Computed values

compound; space group; functional; N(EF) [per eV per atom]
Zr3Co5B2; P4/mbm; r2SCAN meta-GGA; 0.45
La₅Ga; C2/m, #12; r2SCAN meta-GGA; 1.07